Simulation summary

Formula, System, Method, Static frequency of the lowest optical mode at Γ at 300 K by SCPH in a learned potential [cm⁻¹]
beta-Ca₃Al₂N₄, temperature: 300, "PET-OMAD, anharmonic (SCPH), static frequency at 300 K, on a structure that the potential relaxed and DFT didn't", 123